scalar-relativistic LDA gives a single gas-phase pair of neutral Mo and Hg atoms (lowest state found, referenced to the free atoms) (remark: not checked against measurements) an interatomic potential energy U(r) at r = 2.6 Å of -0.516 eV and an interatomic potential energy U(r) at r = 2.8 Å of -0.613 eV. rev-vdW-DF2//r2SCAN+rVV10 predicts that the reaction Cl* + H* → HCl(g) (recombinative desorption) at the two atoms of one dimer (Si-Cl and Si-H) on otherwise clean silicon (001)-2×1 surface with one carbon atom just beneath the site (2.36 nm² surface cell) (remark: r2SCAN+rVV10 missed its lab check on barriers; no saddle was found) has a reaction barrier of 2.86 eV. RPBE on r2SCAN+rVV10 geometries predicts that a shorted capacitor of wurtzite ZnO (0001) between Ta-ended TaN(111) electrodes (8 cation planes thick, rock-salt TaN strained to fit the film, single domain) (remark: not checked against measurements; an interface reacted; sensitive to the k-mesh; carriers spilled into the film in r2SCAN+rVV10, so barriers and fields reflect a pinned band edge, not the interface) has an out-of-plane electric field E_film (negative if opposed to the polarization P) of -0.1 MV/cm. rev-vdW-DF2 predicts that CH₂CCH* → CH₂C* + CH* on Ru(0001) has a dTS(C–C) of the breaking bond of 2.04 Å, a ν‡ (magnitude of the imaginary frequency, fixed slab) of 286 cm⁻¹, a Q_ads^TS (Bader, net) of -0.79 e and an E_ZPE(TS) − E_ZPE(IS) of -0.04 eV. PBE0-D3(BJ) predicts that gaseous AlH3(OH2) has an electric dipole moment of 4.48 D, a HOMO level of -7.59 eV, a theoretical E_gap (HOMO-LUMO) of 6.39 eV, a zero-point vibrational energy (ZPVE) of 118.0 kJ/mol, an absolute entropy at 298 K (standard state) of 282 J/(mol K) and a strongest IR band position (harmonic) of 781 cm⁻¹. LC-ωPBE-D3(BJ)/SMD//B3LYP-D4 gives HCl-induced splitting of Y(OH)₂(H₂O)-OY(OH)₂(H₂O) (Y₂O₃ model cluster) at its Y–O bond under aqueous conditions (pathway with the new ligand coordinating to the metal first, 3 additional explicit waters, preformed etchant complex at 1 mol/L) (remark: this method missed its lab check; the change with temperature is unreliable; the metal has fewer neighbors than in many solids, so may react far more easily than its film; the metal may hold too few waters; ωB97M-V's barriers on metals are below measured ones; forms with a further bridge, which can be much lower, were left out) a log10 k (Eyring, per bond, k in s⁻¹, 80 °C, 1 M preassociated etchant) of 5.1. r2SCAN meta-GGA predicts that an O atom (bonded to 2 Ga and 1 Zn; 3.53 Å from the defect) at interstitial H (charge -1; as a hydroxyl; nearest metals Ga at 2.4 Å, Zn at 2.6 Å, In at 3.0 Å, Ga at 3.1 Å and Zn at 3.3 Å) in non-crystalline In–Ga–Zn oxide with [In]:[Ga]:[Zn] = 1:3:2 (remark: such values missed their lab check; a learned potential made the glass; metals trap two of the electrons, and in HSE06 such forms are almost never as stable as charge +1; includes a lasting rearrangement of the glass) has a ¹⁷O quadrupolar coupling constant C_Q of 5.88 MHz and an electric field gradient asymmetry parameter of 0.40. PBE0-D3(BJ) gives the gas-phase reaction Sc(OtBu)3 + NH3 → Sc(NH2)(OtBu)2 + tBuOH (remark: not checked against measurements) a reaction enthalpy at 298 K of 74.8 kJ/mol and a reaction entropy at 298 K and 1 bar of 19 J/(mol K). r2SCAN+rVV10 predicts that the etch step *PtF4 + *F → PtF5(g) (the Pt is an adatom, and takes F from the terrace) on Pt(111) with 3.7 F/nm² on the terrace (1.07 nm² surface cell) (remark: not checked against measurements; its electronic state is in doubt; other bonds change too; the open-shell product is less sure) has a reaction energy to the separated products of 4.41 eV, an energy change on desorption of the gaseous product of 4.39 eV and an E_des (from the most stable adsorbed form found) of 3.77 eV. r2SCAN+rVV10 gives Ti-doped polar orthorhombic Hf₀.₅Zr₀.₅O₂ (Pca2₁) with Ti on 12.5% of cation sites (fully relaxed Hf₁₄Zr₁₄Ti₄O₆₄ supercell, one special quasi-random structure) an average Bader charge per Ti atom of 2.36 e, an average Bader charge per Hf atom of 2.73 e, an average Bader charge per Zr atom of 2.69 e and an average Bader charge per O atom of -1.33 e. scalar-relativistic MP2 predicts that an isolated pair of neutral Ar and Sr atoms (lowest electronic state found, relative to the separate atoms) (remark: not checked against measurements) has an interatomic potential energy U(r) at r = 2.8 Å of 0.465 eV, an interatomic potential energy U(r) at r = 3 Å of 0.306 eV, an interatomic potential energy U(r) at r = 3.25 Å of 0.188 eV, an interatomic potential energy U(r) at r = 3.5 Å of 0.111 eV, an interatomic potential energy U(r) at r = 3.75 Å of 0.060 eV and an interatomic potential energy U(r) at r = 4 Å of 0.026 eV. rev-vdW-DF2//r2SCAN+rVV10 gives the reaction RuO4 → RuO3* + O* at a full inhibitor layer of butanethiol (bound by BuSH → C4H9S* + ½ H2; 5.6 per nm²), less one molecule per cell, on pristine TiN(100) (1.78 nm² supercell) (remark: not checked against measurements; its electronic state is in doubt; the inhibitors move aside, over an unknown barrier; the reference layer relaxed to a lower form; the top may be a constrained point on the way into the layer) an apparent activation energy relative to the separated reactants of -0.14 eV and an ETS(inhibited) − ETS(uninhibited), each at its best site of 5.47 eV. LAK on r2SCAN geometries gives an O atom (bonded to 3 In and 1 Zn; 3.65 Å from the defect) at interstitial H (charge +1; as a hydroxyl; nearest metals Zn at 2.2 Å, Zn at 2.3 Å, In at 2.7 Å, In at 2.7 Å and In at 2.8 Å) in amorphous In-Ga-Zn oxide (In:Ga:Zn = 4:1:1) (remark: such values missed their lab check; a learned potential made the glass; includes a lasting rearrangement of the glass; the sign means little, as η is near 1) a ¹⁷O quadrupolar coupling constant C_Q of 1.26 MHz. harmonic transition-state theory on optB88-vdW//rev-vdW-DF2 predicts that the reaction Ir(CH2CHCH2)3* → Ir(CH2CHCH2)2(CH2CHCH)* + H* on Al/Ir-terminated IrAl(110) precovered with 2.8 CH2CHCH2 per nm² (1.79 nm² cell) (remark: the same calculation in rev-vdW-DF2 missed its lab check on clean surfaces' barriers; may be too fast, as any rise to the separated fragments isn't counted) has a 200 °C forward rate constant, log10(k/s⁻¹) of 6.7, a 300 °C forward rate constant, log10(k/s⁻¹) of 7.6, a 400 °C forward rate constant, log10(k/s⁻¹) of 8.3 and a log10(reaction probability per collision from the gas) at 300 °C, site blocking by the layer ignored of -2.7. RPBE predicts that Ti at the Σ13 (431)[-111] symmetric tilt grain boundary in fcc Cu (one solute atom per 0.98 nm²) (remark: the same calculation in r2SCAN missed its lab check) has a solute binding energy at the most stable site relative to a substitutional site in bulk Cu, negative if bound of -0.49 eV. DD-RSH-CAM predicts that arsenic replacing lead in ordered PbZr₀.₅Ti₀.₅O₃ (R3m) (Wyckoff 3a site, 9-fold coordinated by O, mean neighbour distance 2.77 Å) (remark: this charge state isn't settled) has a dNN(As–O) at q = -1 of 1.85 Å and a distance of the As atom from the lattice site, charge -1 of 0.50 Å. r2SCAN+rVV10 predicts that Fe-doped monoclinic ZrO₂ (P21/c) with Fe on 18.8% of cation sites and charge-compensating vacancies on 4.69% of O sites (fully relaxed Zr₂₆Fe₆O₆₁ supercell, one special quasi-random structure) (remark: an electronic state is unsure) has a β of 99.4 degrees, a V per cation of 34.47 Å^3 and a total magnetic moment of the cell (spin only, ferromagnetic initialization) of 30 μ_B. harmonic transition-state theory on optB88-vdW//rev-vdW-DF2 gives the reaction TiCpCl3* → Ti(cyclo[CCHCHCHCH])Cl3* + H* on Si-terminated C54-TiSi2(111) precovered with 7.3 CH3 per nm² (surface cell area 1.36 nm²) (remark: the same calculation in rev-vdW-DF2 missed its lab check on clean surfaces' barriers; the surface itself rearranges; the layer rearranges into a lower form than its reference; counts from the reactant's rearranged layer; the top may be too high, as its layer is in a higher form than the reactant's; may include a further rebuilding of the surface; may be too fast, as any rise to the separated fragments isn't counted) a 200 °C forward rate constant, log10(k/s⁻¹) of -12.0, a 300 °C forward rate constant, log10(k/s⁻¹) of -7.9 and a 400 °C forward rate constant, log10(k/s⁻¹) of -4.9. scalar-relativistic r2SCAN gives a single gas-phase pair of neutral He and Lu atoms (lowest-energy electronic state found) an energy gap between the two lowest electronic configurations found at 0.35 Å of 0.61 eV, an energy gap between the two lowest electronic configurations found at 0.4 Å of 0.50 eV, an energy gap between the two lowest electronic configurations found at 0.45 Å of 0.27 eV, an energy gap between the two lowest electronic configurations found at 0.5 Å of 0.05 eV, an energy gap between the two lowest electronic configurations found at 0.6 Å of 0.75 eV and an energy gap between the two lowest electronic configurations found at 0.7 Å of 0.98 eV. r2SCAN+rVV10 predicts that a short-circuited SrRuO₃/PbTiO₃/SrRuO₃ (001) capacitor with a tetragonal P4mm film and SrO-terminated electrodes (9 cation planes thick, ending in TiO2, cubic perovskite SrRuO3 strained to fit the film, abrupt single-domain model, polarity named as it started, at the interface that the polarization points toward) (remark: not checked against measurements; the film lost most of its polarization as it relaxed) has a N_contacts/A for Ti(film)–O(electrode) of 6.6 per nm², a minimum d(Ti–O) across the interface (film Ti, electrode O) of 1.93 Å, a mean separation of film Ti and electrode O atoms in contact across the interface of 1.93 Å, a N_contacts/A for O(film)–Sr(electrode) of 26.6 per nm², a minimum d(O–Sr) across the interface (film O, electrode Sr) of 2.73 Å and a mean separation of film O and electrode Sr atoms in contact across the interface of 2.73 Å. LAK ΔSCF on r2SCAN geometries predicts that a Zn atom (neighbours O at 1.91, 1.91, 1.97 and 2.05 Å; nearest metal In at 2.93 Å) in a-InGaZnO₄ cooled at a rate of 270 × 10¹² K/s (pristine, quenched model 4) (remark: not checked against measurements; a learned potential made the glass) has a XPS chemical shift ΔEb of the Zn 2p level relative to its mean in the defect-free film of -0.17 eV. LC-ωPBE-D3(BJ)/SMD//B3LYP-D4 predicts that the aqueous cleavage of the Sn-O bond of Sn(OH)3-OZn(OH)(H2O)2 (a cluster model of an oxide of In, Ga, Zn or Sn, such as IGZO or ITO) by HF2⁻ (3 further explicit waters, etchant at 1 mol/L, an alternative to the lowest path found, a path on which the metal first binds the new group) (remark: this method missed its lab check; the metal has fewer neighbors than in many solids, so may react far more easily than its film; the metal may hold too few waters; ωB97M-V's barriers on metals are below measured ones; forms with a further bridge, which can be much lower, were left out) has a ΔG‡ at 25 °C (maximum rise in G from the reactants or any prior minimum) of 68.7 kJ/mol. HSE06 hybrid DFT gives an oxygen interstitial defect in 2H-aluminum nitride (most favourable atomic arrangement for each defect charge) (remark: the same atoms are lower as another defect; not checked against measurements) a (+1/0) charge transition level above the VBM at -1.5% hydrostatic volume change of 1.050 eV, a (+1/0) charge transition level above the VBM at +1.5% hydrostatic volume change of 1.103 eV, a CTL (+1/0) referenced to the valence band edge, -2% in-plane biaxial strain on (001) of 0.970 eV, a CTL (+1/0) referenced to the valence band edge, +2% in-plane biaxial strain on (001) of 1.081 eV, a (+1/0) charge transition level above the VBM at -1% strain under uniaxial stress along [100], most favorable defect orientation of 1.081 eV and a (+1/0) charge transition level above the VBM at +1% strain under uniaxial stress along [100], most favorable defect orientation of 1.095 eV. HSE06-D3//r2SCAN+rVV10 gives Pt(MeCp)Me3 adsorbed on hydroxylated hexagonal La2O3(0001), with 10.0 OH per nm² (non-dissociative adsorption, θ = 0.83 nm⁻²) (remark: not checked against measurements; one of several forms of this termination; the surface is metastable, as it has a lower form) an adsorption energy E_ads (negative = exothermic) of -1.04 eV.